Simulation summary

Calculations on Sr3OSe2 (space group P-3m1) with hybrid DFT (HSE06) yield a density of 4.700 g/cm³, a mean distance to the nearest neighbour of 2.910 Å, a lattice constant a of 4.148 Å, a lattice constant c of 10.36 Å and a mean distance from the Se site to its 6 nearest neighbours of 3.056 Å. Calculations on cubic Al2NY6 (space group Fm-3m, cubic) with DFT (r2SCAN) yield a density of 4.511 g/cm³, a mean distance to the nearest neighbour of 2.583 Å, a lattice constant a of 9.603 Å and a mean distance from the N site to its 6 nearest neighbours of 2.351 Å. Calculations on orthorhombic ordered W0.5Mo0.5Pt (space group Pmmm, orthorhombic) with DFT (r2SCAN) yield a density of 18.28 g/cm³, a mean distance to the nearest neighbour of 2.711 Å, a lattice constant a of 2.712 Å, a lattice constant b of 4.136 Å, a lattice constant c of 5.426 Å and a mean distance from the Pt site to its 12 nearest neighbours of 2.784 Å. With rVV10, we obtain for NbTaS3Te (space group P3m1) a density of 6.291 g/cm³, a mean distance to the nearest neighbour of 2.559 Å, a lattice constant a of 3.459 Å, a lattice constant c of 12.68 Å and a mean distance from the Ta site to its 3 nearest neighbours of 2.474 Å. Calculations on hexagonal CoIn2Sn (space group P6_3/mmc, hexagonal) with DFT (PBEsol) yield a density of 8.490 g/cm³, a mean distance to the nearest neighbour of 2.709 Å, a lattice constant a of 4.635 Å, a lattice constant c of 8.562 Å and a mean distance from the In site to its 11 nearest neighbours of 3.013 Å. With r2SCAN+D3(BJ), we obtain for orthorhombic GeS2 (space group Ibam, orthorhombic) a density of 2.930 g/cm³, a mean distance to the nearest neighbour of 2.227 Å, a lattice constant a of 5.939 Å, a lattice constant b of 8.915 Å, a lattice constant c of 5.855 Å and a mean distance from the Ge site to its 4 nearest neighbours of 2.227 Å. When GeS2 (orthorhombic, Fdd2) is measured, the density is 2.94 g/cm³ (single crystal). Calculations on KBiTe2 (space group R3m) with DFT (r2SCAN) yield a density of 5.572 g/cm³, a mean distance to the nearest neighbour of 3.263 Å, a lattice constant a of 4.544 Å, a lattice constant c of 25.16 Å and a mean distance from the K site to its 6 nearest neighbours of 3.568 Å. Calculations on hexagonal MoPt3 (space group P6_3/mmc, hexagonal) with DFT (r2SCAN) yield a density of 18.55 g/cm³, a mean distance to the nearest neighbour of 2.708 Å, a lattice constant a of 5.527 Å, a lattice constant c of 4.610 Å and a mean distance from the Pt site to its 12 nearest neighbours of 2.788 Å. Calculations on tetragonal ordered Sr0.75Ca0.25H2 (space group I4/mmm, tetragonal) with hybrid DFT (HSE06) yield a density of 2.720 g/cm³, a mean distance to the nearest neighbour of 2.444 Å, a lattice constant a of 5.750 Å, a lattice constant c of 11.49 Å and a mean distance from the H site to its 10 nearest neighbours of 2.720 Å. Calculations on monoclinic GaSiTe3 (space group C2/m, monoclinic) with r2SCAN+rVV10 yield a density of 5.434 g/cm³, a mean distance to the nearest neighbour of 2.536 Å, a lattice constant a of 6.875 Å, a lattice constant b of 11.92 Å, a lattice constant c of 7.516 Å and a β of the conventional cell of 107.5 °. Calculations on trigonal Ca2LaS3 (space group P-3m1, trigonal) with DFT (PBEsol) yield a density of 3.791 g/cm³, a mean distance to the nearest neighbour of 2.830 Å, a lattice constant a of 4.004 Å, a lattice constant c of 9.944 Å and a mean distance from the La site to its 6 nearest neighbours of 2.904 Å. Calculations on CaAs2S3O (space group Cm) with DFT (PBEsol) yield a density of 3.229 g/cm³, a mean distance to the nearest neighbour of 2.161 Å, a lattice constant a of 11.55 Å, a lattice constant b of 3.639 Å, a lattice constant c of 8.589 Å and a β of the conventional cell of 120.6 °. With DFT (r2SCAN), we obtain for monoclinic AgGe2Pt7 (space group Cm, monoclinic) a density of 16.47 g/cm³, a mean distance to the nearest neighbour of 2.507 Å, a lattice constant a of 7.858 Å, a lattice constant b of 8.012 Å, a lattice constant c of 5.547 Å and a β of the conventional cell of 110.8 °. With DFT (PBEsol), we obtain for monoclinic CdGeLi2Se2Te2 (space group C2, monoclinic) a density of 4.734 g/cm³, a mean distance to the nearest neighbour of 2.496 Å, a lattice constant a of 13.23 Å, a lattice constant b of 5.994 Å, a lattice constant c of 5.974 Å and a β of the conventional cell of 115.0 °. Calculations on monoclinic S2Si3TeY6 (space group C2/m, monoclinic) with DFT (r2SCAN) yield a density of 4.572 g/cm³, a mean distance to the nearest neighbour of 2.841 Å, a lattice constant a of 12.93 Å, a lattice constant b of 5.839 Å, a lattice constant c of 8.201 Å and a β of the conventional cell of 108.2 °. With DFT (r2SCAN), we obtain for orthorhombic Ni2PbSc2 (space group Immm, orthorhombic) a density of 7.811 g/cm³, a mean distance to the nearest neighbour of 2.554 Å, a lattice constant a of 4.235 Å, a lattice constant b of 5.521 Å, a lattice constant c of 7.537 Å and a mean distance from the Pb site to its 4 nearest neighbours of 2.663 Å. With DFT (r2SCAN), we obtain for ZnIn4P4Se (space group R3m) a density of 4.782 g/cm³, a mean distance to the nearest neighbour of 2.497 Å, a lattice constant a of 4.154 Å, a lattice constant c of 50.71 Å and a mean distance from the Zn site to its 4 nearest neighbours of 2.490 Å. Calculations on tetragonal Co4Ir (space group I4/m, tetragonal) with DFT (r2SCAN) yield a density of 12.05 g/cm³, a mean distance to the nearest neighbour of 2.513 Å, a lattice constant a of 5.714 Å, a lattice constant c of 3.612 Å and a mean distance from the Co site to its 12 nearest neighbours of 2.553 Å. With DFT (r2SCAN), we obtain for hexagonal ClNSr2 (space group P6_3/mmc, hexagonal) a density of 4.030 g/cm³, a mean distance to the nearest neighbour of 2.747 Å, a lattice constant a of 3.884 Å, a lattice constant c of 14.17 Å and a mean distance from the Sr site to its 3 nearest neighbours of 2.615 Å. With DFT (r2SCAN), we obtain for trigonal Hg2MgSeTe2 (space group P3m1, trigonal) a density of 6.388 g/cm³, a mean distance to the nearest neighbour of 2.739 Å, a lattice constant a of 4.541 Å, a lattice constant c of 11.06 Å and a mean distance from the Mg site to its 4 nearest neighbours of 2.783 Å. With DFT (r2SCAN), we obtain for MnAu2Ga (space group Fm-3m) a density of 13.09 g/cm³, a mean distance to the nearest neighbour of 2.775 Å, a lattice constant a of 6.408 Å and a mean distance from the Au site to its 8 nearest neighbours of 2.775 Å. Calculations on cubic IrMo2Ti (space group F-43m, cubic) with DFT (r2SCAN) yield a density of 11.82 g/cm³, a mean distance to the nearest neighbour of 2.701 Å, a lattice constant a of 6.237 Å and a mean distance from the Ir site to its 8 nearest neighbours of 2.701 Å. Calculations on monoclinic Br4CaGe (space group C2/m, monoclinic) with r2SCAN+rVV10 yield a density of 3.906 g/cm³, a mean distance to the nearest neighbour of 2.827 Å, a lattice constant a of 14.42 Å, a lattice constant b of 4.104 Å, a lattice constant c of 7.143 Å and a β of the conventional cell of 119.6 °. With DFT (r2SCAN), we obtain for trigonal Pb5SiSn2 (space group P3m1, trigonal) a density of 7.284 g/cm³, a mean distance to the nearest neighbour of 2.841 Å, a lattice constant a of 4.676 Å, a lattice constant c of 15.67 Å and a mean distance from the Pb site to its 4 nearest neighbours of 2.932 Å.